interstitial O at the asymmetric 48.9° Σ51 (1 -4 0)/(-10 -2 7) grain boundary in bcc Mo, MLIP stability rank 102/121 (rank 1 most stable), solute coverage 0.81 atoms/nm²
functional: RPBE
remark: not checked against measurements
energy of segregation from the most favorable bulk Mo site (negative for exothermic segregation): -0.50 eV